Calculated properties

[rev-vdW-DF2] HfTi2Se6 [C2/m, No. 12]: DOS near EF (about ±0.2 eV) = 0.267 states/eV per atom
[r2SCAN] In2SnO [P63/mmc]: DOS near EF (about ±0.2 eV) = 0.323 states/eV per atom
[vdW-DF-cx] Mo2Mn2FeCoGa2 [P-4m2]: DOS near EF (about ±0.2 eV) = 0.830 states/eV per atom
[vdW-DF-C09] PtCu3Al6 [P3m1, No. 156]: DOS near EF (about ±0.2 eV) = 0.283 states/eV per atom
[MS-PBEl] Y4N3 [R-3m, No. 166], at 4 gigapascals: DOS near EF (about ±0.2 eV) = 0.217 states/eV per atom
[HISS] BaSrCaLaTe4 [P2/m]: DOS near EF (about ±0.2 eV) = 0.291 states/eV per atom
[r2SCAN-L] Ag2SnSTe2 [P3m1, No. 156], keeping the In2SnSTe2 lattice (remark: doubtful: it relaxed to a cell whose proportions differ from the given one's by over 8%): DOS near EF (about ±0.2 eV) = 0.632 states/eV per atom
[PBEsol] NiAu2InBi [P3m1, No. 156]: DOS near EF (about ±0.2 eV) = 0.553 states/eV per atom
[r2SCAN] CoPd3Sn4 [P-3m1, No. 164]: DOS near EF (about ±0.2 eV) = 0.481 states/eV per atom, G_Hill = 44.85 GPa, modulus of elasticity (Hill average) = 119.9 GPa, elastic constant C11 = 161.7 GPa, elastic constant C12 = 109.5 GPa, elastic constant C13 = 87.14 GPa
[PBEsol+SOC] Ce2STeH2 [P-3m1, No. 164]: DOS near EF (about ±0.2 eV) = 2.114 states/eV per atom, largest atomic spin magnetic moment = 0.845 μB, magnitude of the largest atomic orbital magnetic moment = 0.777 μB
[PBEsol] Mo4Ag3 [Fmmm]: DOS near EF (about ±0.2 eV) = 0.736 states/eV per atom, G_Hill = 50.96 GPa, modulus of elasticity (Hill average) = 141.0 GPa, Poisson's ratio (Voigt–Reuss–Hill average) = 0.383, longitudinal acoustic velocity (polycrystalline average) = 5.025 km s⁻¹, polycrystalline transverse sound velocity = 2.188 km s⁻¹
[LDA] Zr3Ir2Cu [P4/mmm]: DOS near EF (about ±0.2 eV) = 0.708 states/eV per atom